Simulation summary

Crystal, Symmetry, System, Functional, Remark, Result
AlN (aluminum nitride), -, "Cr_Al center, charge -2, spin 5/2, about C3v symmetry, nucleus: N with 3 Al at 1.82 Å and 1 Cr at 2.13 Å, 2.13 Å from the atom with the most spin", HSE06, -, isotropic ¹⁴N hfcc -1.46 MHz; ¹⁴N dipolar HFCC A_dip (A∥ = A_iso + 2A_dip) -0.27 MHz; ¹⁴N quadrupole coupling constant e²qQ/h 0.07 MHz; atomic spin population (Voronoi partitioning) 0.065 electrons; net s-electron spin within the atom's projector augmented-wave sphere -0.003 electrons; p-projected spin magnetization within the atom's PAW sphere -0.008 electrons
monoclinic ZrO2, P21/c, "C on O's site next to Si on Zr's site, in its lowest form at each charge", r2SCAN, not checked against measurements, "lowest principal value of the defect elastic dipole, q = -2, Fermi energy at the valence-band maximum (expansion positive) 0.9 eV; middle of the three eigenvalues of the elastic dipole P, charge state q = -2, Fermi level pinned at the VBM, P > 0 for expansion 13.0 eV; largest elastic dipole eigenvalue at charge -2, Fermi energy at the valence-band maximum (positive if the lattice expands) 16.4 eV"